DFT results

[M05-2X] AlLiO2 (space group P63/mmc, no. 194), at 8 GPa: calculated min. direct gap = 8.924 eV
[GGA-PBEsol] K4Na2PBi (space group P-6m2), on the lattice of K4Na2AsBi: K_0 = 14 GPa